DFT results

At the r²SCAN level, a Ga atom (bonded to 4 O and 1 H; to 5 O without the defect; 1.78 Å from the defect) at an O vacancy holding one H (charge +1; as H on metal; the missing O was bonded to 3 Ga; nearest metals Ga at 1.7 Å, Ga at 2.1 Å, Ga at 2.2 Å, Ga at 3.4 Å and Ga at 3.6 Å) in amorphous indium-gallium oxide (1:5 In:Ga) (remark: such values missed their lab check; a learned potential made the glass; the structure isn't a minimum in HSE06; the sign means little, as η is near 1) shows a ⁷¹Ga quadrupolar coupling constant C_Q of 30.8 MHz and a η (EFG) of 0.91.